Task: estimate the r2SCAN meta-GGA result for Y6FeGa2 [P-62m].
Answer: elastic tensor component C11 85.1 GPa, elastic tensor component C12 42.0 GPa, elastic tensor component C13 43.2 GPa, elastic tensor component C33 81.9 GPa and elastic tensor component C44 40.5 GPa